crystal; space group; theory; enthalpy of formation [eV atom⁻¹]
Ag1 K1 Rb1 Sb1; No. 40; DFT-r2SCAN; -0.49